Calculations on BaZnSi (P63/mmc) with BEEF-vdW yield a computed band-gap energy of 0.0 eV. With DFT (PBEsol), we obtain for the (11-20) surface of Li2MgZnN2 (R3m) (5.2 Å film) a computed band-gap energy of 0.7 eV. With HSE03, we obtain for the (001) surface of LiLaSn2 (Cmcm) (11.3 Å film) a computed band-gap energy of 0.0 eV. With BLYP+SOC, we obtain for the (110) face of Fe2MoV (P4/mmm, no. 123) (3.9 Å film) (remark: doubtful) a computed band-gap energy of 0.0 eV. Calculations on the (001) face of AsIrTe (P2_1/c, no. 14) (6.2 Å film) with hybrid DFT (HSE06) yield a computed band-gap energy of 0.0 eV. With HSE12s, we obtain for C2N3Nb2Ti3 (I4/mmm, no. 139) a computed band-gap energy of 0.0 eV. With rev-vdW-DF2, we obtain for Pt2SSe3 (P2/m, no. 10) a computed band-gap energy of 0.0 eV. Calculations on Al2B2PSb2As (Cm) with DFT (PBEsol) (remark: doubtful: it relaxed to a cell whose proportions differ from the given one's by over 8%) yield a computed band-gap energy of 0.0 eV.